Computed values

formula & space group & case & theory & theoretical E$_{gap}$ [eV] & experiment \\
\hline
cubic SrAl$_{5}$ & No. 216 & cell parameters taken from SrMg$_{5}$ & WC & 0.00 & - \\
rhombohedral Ba$_{2}$Rh$_{2}$Zn & No. 166 & (0001)-plane biaxial strain: -2.4%, cell clamped out of plane & r2SCAN+SOC & 0.00 & - \\
cubic InN & No. 216 & [110] axis strained uniaxially by -1% & DFT-HSE06 & 0.46 & unstrained InN (zincblende, F-43m): band gap 0.61 eV (direct) \\
rhombohedral KVCl$_{6}$ & No. 148 & - & DFT-HSE06 & 1.99 & - \\